Simulation summary

At the GGA-PBEsol level, a platinum-on-gold substitution in Sr2AuZn5 in P21/m, monoclinic (1 out of 4) shows a substitutional energy of -0.17 eV.